First-principles data

formula	symmetry	case	theory	remark	result	lab value
SbI3Cl3F5	P1	-	SevenNet-0+D3(BJ) (machine-learned potential)	-	volume 27 Å³/atom	-
VSnS4	P2/m	-	PBE+D3(BJ)	-	mean spacing of the layers 5.414 Å	-
Pd3PtTe4	P-3m1	(10-10) surface plane, 10.8 Å film	DFT (LDA)	-	work function 4.9 eV	-
PtPdGeSi	Pmn2_1	(100) surface plane, 5.3 Å film	PW91	-	density of states within about 0.2 eV of the Fermi level 0.457 states/eV per atom	-
MnP-type PdSi	-	Zn on the Si site, 1 in 16	DFT-r2SCAN	doubtful: it includes the strain energy of another functional's geometry	substitution energy -0.4 eV	-
wurtzite InSb	P63mc	(10-10) surface, 4.0 Å film	LAK	-	electron affinity 3.6 eV	InSb (F-43m): electron affinity = 4.59 eV (300 K)
EuTiO3	I4/mcm	N substituting for O (6-fold site), 16.7% N	DFT-PBEsol	-	lattice constant a 5.373 Å; lattice constant c 7.977 Å; mean distance from the doped site to its 2 nearest neighbours 1.919 Å; change in volume per atom -0.446 %	-
Mn2Sb	P4/nmm	(100) surface plane, 9.7 Å film	DFT (LDA)	not the ground state	magnetic moment 1.9 μB/atom	-
Pb2SnSeTe2	P-3m1	-	DFT-HSE06	-	calculated band gap 0.7 eV	-
SbBr3	C2/m	ultrathin sheet, 1 layer	PBE+D3(BJ)	-	ionization potential 6.7 eV	-
SrI2	Pnma	-	DFT-PBE	-	calculated band gap 3.8 eV	-
ordered Cd0.25Hg0.25Zn0.5Se	Pm	-	Stillinger-Weber (force field)	-	volume 25 Å³/atom	-
NiCo2SiGe	P3m1	-	PET-OMat-S (machine-learned potential)	-	elastic constant C44 66.03 GPa; Poisson's ratio (Hill average) 0.336; longitudinal speed of sound in a polycrystal 6.074 km/s; transverse speed of sound in a polycrystal 3.016 km/s; elastic Debye temperature 435.6 K	-
Ge2SiC	P3m1	-	DFT-PBEsol	-	lattice constant a 3.533 Å; lattice constant c 5.984 Å	-
Hg-1223 (HgBa2Ca2Cu3O8)	-	neutral Cu-on-Ca antisite defect, 32-atom cell	DFT-PBE	-	density of states within about 0.4 eV of the Fermi level 0.269 states/eV per atom	-
Ti3NbAl2C2	P3m1	S substituting for C (next to 3 Nb and 3 Ti), 1 in 8	DFT (LDA)	doubtful: it includes the strain energy of another functional's geometry	substitution energy 0.1 eV	-
ReSTe	I-4m2	neutral Te vacancy, 24-atom cell, from the pure elements	PET-OMat-S (machine-learned potential)	-	formation energy 2.6 eV	-
Sn3PbGe2Si2	Fmm2	-	PET-OMAD-S (machine-learned potential)	-	shear modulus (Hill average) 20.40 GPa; Young's modulus (Hill average) 53.99 GPa; highest zone-centre vibration of the computed cell 327.5 cm⁻¹; energy of mixing from Sn2GeSi and Pb2GeSi in the Pmm2 structure 7.075 meV/atom	-
Al6As3SbP2	Cm	(010) surface plane, 18.1 Å film	HSE06@PBE	-	ionization potential 5.5 eV	-
B1 NaI	-	-	DFT-PBEsol	-	calculated band gap 3.6 eV	band gap = 5.9 eV (rock salt, mostly low-temperature values)
WSiC2	P3m1	Mo on the W site (site 2 of 2), 1 in 8	DFT-r2SCAN	doubtful: the cells may differ in a second way, such as a distortion that only some of them made, so their differences needn't come from the stated change	density of states within about 0.4 eV of the Fermi level 0.339 states/eV per atom	-
Ti2Ga	P6_3/mmc	neutral Ti vacancy defect (14-fold site), 36-atom cell	DFT-PBEsol	-	density of states within about 0.4 eV of the Fermi level 1.010 states/eV per atom	-
GaSb	I-4m2	-	PBEsol+D3(BJ)	-	calculated band gap 0.0 eV	GaSb (F-43m): band gap = 0.67 eV (298 K)
hexagonal Na3Bi	P6_3/mmc	-	DFT-PBEsol	-	lattice constant a 5.409 Å; lattice constant c 9.624 Å; density 3.786 g/cm³; mean distance to the nearest neighbour 3.162 Å; shortest distance between two atoms 3.123 Å	a = 5.459, c = 9.674 Å (Na3As type), density = 3.7 g/cm³ (hexagonal, calculated density)